Computed values

PBEsol on r2SCAN geometries run on excess Pb atom in non-crystalline InGaZnO₄, net charge +2, mean of the cells (remark: not checked against measurements; a learned potential made the glass; a lower path may be missing) finished: energy barrier to migrate 10 Å from the most stable site = 2.67 eV
DD-PBE0 on r2SCAN geometries run on an extra In atom in hydrogenated amorphous carbon (a-C:H) with 36% H, charge +1, mean over cells (remark: not checked against measurements; the glass is a bond-switching model) finished: energy barrier to migrate 10 Å from the most stable site = 1.76 eV
DFT (r2SCAN) run on added Na atom in a-SiOCN (11% H), net charge +1, mean of the cells (remark: not checked against measurements; the glass is a bond-switching model) finished: energy barrier to migrate 10 Å from the most stable site = 0.88 eV
DD-PBE0 on r2SCAN geometries run on an extra Ru atom in amorphous AlN, charge +1, mean over cells (remark: not checked against measurements; a learned potential made the glass) finished: energy barrier to migrate 10 Å from the most stable site = 3.15 eV
r2SCAN+rVV10 on r2SCAN geometries run on excess Cu atom in non-crystalline SnO₂, net charge +2, mean of the cells (remark: not checked against measurements; a learned potential made the glass) finished: energy barrier to migrate 10 Å from the most stable site = 2.61 eV
r2SCAN+rVV10 on r2SCAN geometries run on interstitial Al atom in normal-density a-SiO₂ generated by bond switching, net charge 0, mean of the cells (remark: not checked against measurements; the glass is a bond-switching model) finished: energy barrier to migrate 10 Å from the most stable site = 2.63 eV
DFT (r2SCAN) run on extra Cu atom in organosilicate glass (SiCOH) with one methyl group to each Si, net charge +1, mean of the cells (remark: not checked against measurements; the glass is a bond-switching model; a saddle is unconfirmed) finished: energy barrier to migrate 10 Å from the most stable site = 0.96 eV
r2SCAN+rVV10 on r2SCAN geometries run on excess Ni atom in non-crystalline Si₃N₄, net charge +1, mean of the cells (remark: not checked against measurements; a learned potential made the glass; the guest binds to a flaw of the glass in some cells; a lower path may be missing) finished: energy barrier to migrate 10 Å from the most stable site = 2.44 eV
HSE06 on r2SCAN geometries run on excess Ca atom in non-crystalline InGaZnO₄, net charge +2, mean of the cells (remark: not checked against measurements; a learned potential made the glass; a lower path may be missing) finished: energy barrier to migrate 10 Å from the most stable site = 3.05 eV
r2SCAN+rVV10 on r2SCAN geometries run on excess Li atom in non-crystalline LaAlO₃, net charge +1, mean of the cells (remark: not checked against measurements; a learned potential made the glass) finished: energy barrier to migrate 10 Å from the most stable site = 1.66 eV
PBEsol on r2SCAN geometries run on an extra Zn atom in amorphous AlN, charge 0, mean over cells (remark: not checked against measurements; a learned potential made the glass; a lower path may be missing; charge or spin leaves the guest in some cells) finished: energy barrier to migrate 10 Å from the most stable site = 2.88 eV
DD-PBE0 on r2SCAN geometries run on interstitial Ge atom in OSG (SiCOH) with two methyl groups per three Si atoms, net charge 0, mean of the cells (remark: not checked against measurements; the glass is a bond-switching model; an electronic state is unsure) finished: energy barrier to migrate 10 Å from the most stable site = 2.88 eV